{"formula": "4H-silicon carbide", "case": "Mo_i, 4H polytype, charge +2, spin 1, about Cs symmetry, nucleus: C with 4 Si at 1.86 to 2.07 Å and 1 Mo at 2.13 Å, 2.13 Å from the atom with the most spin", "xc": "r2SCAN on HSE06 geometries", "remark": "the ground state is unsure; in a test radical the isotropic part was over 25% off the all-electron value", "isotropic ¹³C hyperfine coupling a [MHz]": 9.32, "axial ¹³C hyperfine coupling b (A∥ = a + 2b) [MHz]": -3.75}
{"formula": "β-Ga2O3", "sg": "C2/m", "case": "Ir on Ga's site, on the Ga site with 6 O neighbours at a mean 2.00 Å, net spin 2 μB at charge +2 and 1 μB at charge +1", "xc": "r²SCAN", "remark": "such values missed their lab check", "relaxation energy (charge +2, from the geometry of charge +1) [eV]": 0.66, "Huang Rhys factor (charge +2, from the geometry of charge +1)": 12, "effective phonon energy (charge +2, along the +2/+1 configuration coordinate) [meV]": 42, "relaxation energy (charge +1, from the geometry of charge +2) [eV]": 0.70, "Huang Rhys factor (charge +1, from the geometry of charge +2)": 13, "effective phonon energy (charge +1, along the +2/+1 configuration coordinate) [meV]": 44}